DFT results

ordered In0.8Al0.2P0.2As0.8 (space group I-4m2, No. 119) by PBEsol → formation energy -0.2 eV/atom
intermetallic FeMn2Co3Pt4 (space group Amm2, No. 38) by PET-OMat-S (machine-learned potential) → formation energy -0.1 eV/atom
As2Ca3PS3Y3 (space group Cm, No. 8) by PBEsol → formation energy -1.8 eV/atom
yttrium zirconium arsenide (YZrAs) (space group I4/mmm, No. 139) by r2SCAN → formation energy -1.2 eV/atom